{"formula": "Ti4SiC2As", "sg": "P-6m2", "case": "(11-20) surface, 4.6 Å film", "xc": "DFT-r2SCAN", "surface formation energy [J m-2]": 2.26}
{"formula": "tetragonal Rh₄FeMg₂Ge", "sg": "P4/mmm", "case": "neutral Mg vacancy (site 2 of 2), 32-atom supercell", "xc": "DFT-r2SCAN", "mean density of states in a window of roughly ±0.4 eV centred on E_F [states/eV per atom]": 0.330, "near-E_F spin polarization [%]": 0.28, "net spin magnetization integrated over the cell [μB]": 18.57, "maximum atom-resolved spin moment [μB]": 3.540}